Simulation summary

Calculations on the gas-phase reaction Fe(CO)4(CNMe) → Fe(CO)3(CNMe) + CO (CNMe: methyl isocyanide) with a collision-limit estimate on ωB97M-V//PBE0-D3(BJ) (remark: not checked against measurements; unsure, as CCSD(T) disagrees; a ground state's spin is unsure) yield a log10 of the upper-bound first-order rate constant (s⁻¹) in the high-pressure limit at 200 °C of 5.9, a log10 of the upper-bound first-order rate constant (s⁻¹) in the high-pressure limit at 300 °C of 8.4 and a log10 of the upper-bound first-order rate constant (s⁻¹) in the high-pressure limit at 400 °C of 10.2.
Calculations on the silicon–arsenic neutral-atom pair in isolation (lowest electronic state found, relative to the separate atoms) with scalar-relativistic r2SCAN (remark: not checked against measurements) yield an interatomic potential at 1.8 Å of -2.071 eV and an interatomic potential at 2 Å of -3.246 eV.
Calculations on polar orthorhombic (Pca21) Hf0.5Zr0.5O2 with Y on 12.5% of the cation sites, Ti on 6.25% of the cation sites and compensating vacancies on 3.12% of the O sites (stress-free, one quasi-random Hf13Zr13Y4Ti2O62 cell) with r2SCAN+rVV10 yield a mean Bader charge on Y atoms of 2.25 e, a mean Bader charge on Hf atoms of 2.72 e, a mean Bader charge on Zr atoms of 2.68 e, a mean Bader charge on Ti atoms of 2.33 e and a mean Bader charge on O atoms of -1.35 e.
Calculations on CH3CH* dissociation to CH2CH* + H* on the NiSi(111) surface exposing both Ni and Si with RPBE//rev-vdW-DF2 yield an activation energy from the adsorbed reactant of 1.42 eV.